Computed values

When TaAl₇ in #225 is calculated with WC, the density of electronic states g(E) within roughly 0.4 eV on either side of the Fermi level is 0.611 states/eV per atom.

We ran rVV10 on Al₃GaS₄F₄ in #156 and found that its compression modulus is 36 GPa.

We ran PBEsol+D3(BJ) on neutral Sb on the Se site (site 1 of 4) in Sb₆S₂Se₄Te₃ in #1 (30-atom supercell, referenced to the pure elements) (remark: doubtful: it includes the strain energy of another functional's geometry) and found that its defect formation enthalpy ΔHf is 0.9 eV.

When a neutral O interstitial in Ti₂Sn in #139 (27-atom simulation cell) is calculated with PBEsol, the density of electronic states g(E) within roughly 0.4 eV on either side of the Fermi level is 0.906 states/eV per atom.

We ran HSE06+D3(BJ) on a 2D sheet of GeSeTe in #25 (N = 2 layers) and found that its calculated Eg is 0.0 eV.

We ran r2SCAN+SOC on the (110) surface of LaPtAs in I41md (8.9 Å film) (remark: doubtful: the gap is so narrow that the bands may be crossed or inverted) and found that its calculated minimum direct band gap is 0.155 eV.

When YAgZrS4 in Imma is calculated with vdW-DF (remark: doubtful: it includes the strain energy of another functional's geometry), the formation energy from the elements is -1.7 eV/atom.

When the (100) surface of Ti₂CuH₂ in #139 (film 4.7 angstroms in thickness) is calculated with HSEsol (remark: doubtful: it includes the strain energy of another functional's geometry), the surface energy per unit area is 2.1 J/m2.

When the (100) surface of NaAgN₂O₄ in #43 (film 7.7 angstroms in thickness) is calculated with PET-OMAD-S+D3(BJ) (machine-learned potential), the surface energy per unit area is 0.3 J/m2.

We ran LDA on the (11-20) surface of Y2PTe in P63/mmc (8.1 Å film) and found that its electron work function is 3.8 eV.

When the (110) surface of Ti₄Ru₅Sn in #123 (film 4.3 angstroms in thickness) is calculated with HSE06 (remark: doubtful: it includes the strain energy of another functional's geometry), the surface energy per unit area is 2.4 J/m2.

We ran HSE06 on SnCdHg₂S₄ in #82 (remark: doubtful: the cell and its end members may not have kept one structure) and found that its energy relative to the composition-weighted average of SnHg₃S₄ and SnCd₃S₄ in their I4̄2m forms is 0.857 meV/atom.